Simulation summary

When a Cu dopant on a Sn site in beta-SnTe (sublattice concentration 1/16) is calculated with GGA-PBEsol (remark: doubtful), the energy of substitution is 0.90 eV.

We ran revPBE+D3(BJ) on a 2D sheet of ordered In₀.₇₅Ga₀.₂₅Se (Cm, no. 8) (number of layers: 2) and found that its calculated band gap E_g is 1.08 eV.

We ran r²SCAN on the (010) facet of tungsten molybdenum aluminum nitride WMo₂AlN₄ (Cm, no. 8) (6.2 Å thick layer) and found that its EA is 3.77 eV.

When a Sb dopant on a Ge site (site 3 of 4) in Si₂CGe (Cm, no. 8) (sublattice concentration 1/8) is calculated with PET-OMAD-S (machine-learned potential), the energy of substitution is 1.33 eV.